First-principles data

tetragonal Nb4N3 was studied in PBEsol, where its density of electronic states g(E) within roughly 0.2 eV on either side of the Fermi level equals 0.407 states/eV per atom.